First-principles data

At the ωB97M-V/SMD//B3LYP-D4 with no outer waters level, the monoanion [TeO(C₆H₄O₂)(OH)₃]⁻ in water solution (octahedral, singlet, ligand bound by 2 phenolic O; ligand, in any protonation state: catecholate) shows a lowest Wiberg bond order from Te to the ligand's phenolic O of 0.48, a highest Wiberg bond order from Te to the ligand's phenolic O of 0.49, a Wiberg bond order between Te and the oxo ligand of 0.95, a lowest Te–OH WBI of 0.56 and a highest Wiberg bond index (WBI) between Te and a hydroxide ligand of 0.58.